DFT results

1. Sc₃Sb₂S (space group Immm, #71), on the lattice of Sc3As2S: PET-OMAD-S (machine-learned potential) lowest optical-branch frequency at the BZ center (negative for an imaginary mode) 46.00 cm⁻¹
2. CdZnIn₄O₈ (space group R3m, #160): PET-MAD-S 1.6 (machine-learned potential) lowest optical-branch frequency at the BZ center (negative for an imaginary mode) 78.85 cm⁻¹, isotropic average of the lattice thermal conductivity tensor at 300 K 7.045 W/(m K), κ_L perpendicular to c at 300 K 7.186 W/(m K), lattice thermal conductivity in the c direction at 300 K 6.763 W/(m K), mean κ_lat of the monoisotopic crystal at T = 300 K 7.086 W/(m K)
3. silver aluminum sulfide (space group P3m1, #156), +0.5% biaxial strain in the (10-10) plane: r2SCAN lowest optical-branch frequency at the BZ center (negative for an imaginary mode) 30.90 cm⁻¹
4. KGaSe₂ (space group I4/mcm, #140), on the lattice of KGaPo2: HSE06 lowest optical-branch frequency at the BZ center (negative for an imaginary mode) -50.01 cm⁻¹